Calculated properties

* gas-phase ligand-exchange reaction ZrF₄ + AlI₃ → ZrF₃I + AlFI₂: PBE0-D3(BJ)//ωB97X-D3(BJ) (remark: not checked against measurements) ΔH_rxn at 298 K 9.7 kJ mol⁻¹
* gas-phase reaction CH3CHCH2 → CH2CHCH2 + H: ωB97M(2)//PBE0-D3(BJ) enthalpy of reaction at 298 K 368.3 kJ mol⁻¹
* MoF₆ + (CH₃)₃CNH₂ → Mo((CH₃)₃CNH)F₅ + HF (protonolysis, gas phase): ωB97M-V//ωB97X-D3(BJ) (remark: this method missed its lab check on transition metals' reaction enthalpies) ΔH_rxn at 298 K 5.7 kJ mol⁻¹, ΔG_r at 1 bar and 100 °C 12.6 kJ mol⁻¹, ΔG_r at 1 bar and 200 °C 14.9 kJ mol⁻¹, ΔG_r at 1 bar and 300 °C 17.1 kJ mol⁻¹, ΔG_r at 1 bar and 400 °C 19.2 kJ mol⁻¹
* gas-phase reaction NbCp(CO)4 → NbCp(CO)3 + CO: r2SCAN-D4//PBE0-D3(BJ) (remark: not checked against measurements; a ground state's spin is unsure) enthalpy of reaction at 298 K 213.8 kJ mol⁻¹